Calculated properties

formula	symmetry	system	method	remark	E_surf [J m-2]
LiMg2Pt	No. 225	(110) face, d_slab = 11.3 Å	PBE	doubtful: it includes the strain energy of another functional's geometry	1.07
MgZn2-type BaMg2	-	(10-10) face, d_slab = 17.0 Å	SevenNet-0 (machine-learned potential)	-	0.22
Ti2Pt2GeSi	R3m	(11-20) surface, 8.3 Å film	PET-MAD-S 1.6 (machine-learned potential)	-	2.12
GeNiPdSi	No. 31	(100) face, d_slab = 6.9 Å	BLYP	doubtful: it includes the strain energy of another functional's geometry	0.99
Pb2MgSeTe2	I4mm	(110) surface, 9.4 Å film	r2SCAN	-	0.24
AlC2CdTi4	No. 187	(11-20) face, d_slab = 7.6 Å	PET-OMat-S (machine-learned potential)	-	2.13
AsBrCoZn	No. 160	(11-20) face, d_slab = 5.3 Å	LDA	-	0.47
rock-salt zinc monoxide	-	(001) face, d_slab = 10.7 Å	PBEsol	-	0.75
ordered CdSe0.5S0.5	No. 31	(100) face, d_slab = 4.3 Å	r2SCAN	-	0.34
MnMo	No. 65	(010) face, d_slab = 10.6 Å	PBE	doubtful: it includes the strain energy of another functional's geometry	2.72
GaInS3	No. 8	(010) face, d_slab = 7.7 Å	PBEsol	doubtful: it includes the strain energy of another functional's geometry	0.32
ordered CdSe0.5Te0.5	No. 156	(11-20) face, d_slab = 4.5 Å	revPBE	-	0.12